Computed values

Calculations on Ru4Al9In3 (space group #10) with DFT-PBEsol yield an elastic Debye temperature of 429.0 K.
Calculations on CuInSnS4 (space group #82) with optB88-vdW yield an elastic Debye temperature of 171.2 K.
Calculations on Cs2RbGaF6 (space group #148) with DFT-r2SCAN (remark: doubtful) yield an elastic Debye temperature of 238.6 K.
With DFT (LDA), we obtain for CaCdBr2 (space group #166) an elastic Debye temperature of 134.8 K.
With HSE12, we obtain for TiNbRu2 (space group #123) an elastic Debye temperature of 478.6 K.
With DFT-PBEsol, we obtain for IrPtCu2 (space group #99) an elastic Debye temperature of 336.1 K.
With DFT-PBEsol, we obtain for Rb2YScS4 (space group P-3m1) an elastic Debye temperature of 324.0 K.
Calculations on SrPdO3 (space group #63) with SevenNet-0+D3(BJ) (machine-learned potential) (remark: doubtful: it relaxed to a cell whose proportions differ from the given one's by over 8%) yield an elastic Debye temperature of 436.7 K.